Calculated properties

r2SCAN meta-GGA predicts that Y$_{5}$Pt$_{2}$Ge$_{5}$ [C2/m] has a density of states at the Fermi level of 0.32 per eV per atom. r2SCAN meta-GGA gives Y3AlGe2 [Pnma] a V$_{zz}$(Al) of -1.52 ×10²¹ V/m², a η$_{Q}$(Al) of 0.32, an unsigned quadrupole coupling constant (QCC) of Al of 5.39 MHz and a highest Al NQR frequency of 1.59 MHz. r2SCAN+rVV10 predicts that Cs$_{3}$Cd$_{2}$GeBr$_{9}$ [P$\bar{3}$m1] has a valence-band hole effective mass within the ab plane of 0.61 m_0 and a hole eff. mass (c direction) of 0.75 m_0. r2SCAN shifted to the HSE06 gap predicts that LaCuO3 [Pm-3m] has a zero-frequency electronic refractive index of 3.44, a high-frequency dielectric constant of 11.9, a refractive index n (λ = 589 nm) of 5.82, an energy at which direct absorption first reaches 1 per micrometre of 2.27 eV, a calculated onset energy in excess of the band gap E$_{g}$ of 0.72 eV and an energy at which direct absorption first reaches 10 per micrometre of 2.27 eV. r2SCAN+U+rVV10 shifted to the HSE06 gap predicts that MnNBr$_{3}$ [C2/m] has a zero-frequency electronic refractive index of 2.09, a high-frequency dielectric constant of 4.38, a long-wavelength refractive-index anisotropy of 0.656, a double refraction for 589 nm light of 0.865, an energy at which direct absorption first reaches 1 per micrometre of 1.60 eV and a calculated onset energy in excess of the band gap E$_{g}$ of 0.05 eV. GW (G₀W₀@r2SCAN) gives SrTa$_{4}$O$_{11}$ [P6$_{3}$22] a calculated direct band gap of 5.54 eV, a Z$_{VBM}$ of 0.77, a spectral weight of the quasiparticle peak at the CBM of 0.80, a bandgap calculated with spin–orbit coupling (SOC) of 5.21 eV and a calculated minimum vertical band gap in the presence of SOC of 5.42 eV. r2SCAN+U gives PaZrMoO$_{6}$ [P$\bar{3}$1c] a magnetization M of 0.0 μB per atom. r2SCAN meta-GGA predicts that La$_{2}$Pd$_{5}$Zn$_{5}$ [Pmmm] has a La 5d PDOS per atom integrated over occupied states of 2.3, a band center ε_5d − E$_{F}$ of occupied La states of -2.57 eV, a La 4f PDOS per atom integrated over occupied states of 0.2, a band center ε_4f − E$_{F}$ of occupied La states of -2.43 eV, a Pd 4d PDOS per atom integrated over occupied states of 9.4 and a band center ε_4d − E$_{F}$ of occupied Pd states of -3.20 eV. r2SCAN meta-GGA gives BaCaAl$_{4}$ [P$\bar{3}$m1] a density of states at the Fermi level of 0.49 per eV per atom. r2SCAN+rVV10 predicts that LuScS$_{2}$Cl$_{2}$ [Pmm2] has an electron effective mass along a of 1.3 m_0, an electron mass parallel to the b-axis of 1.5 m_0 and an effective electron mass in the c direction of 2.7 m_0. r2SCAN meta-GGA predicts that LaRhGa$_{3}$ [I4mm] has a calculated bandgap of 0.0 eV. r2SCAN+U+rVV10 gives C$_{3}$H$_{7}$MnNO$_{6}$ [Pna2$_{1}$] a ΔE$_{f}$ of -1.0 eV atom⁻¹.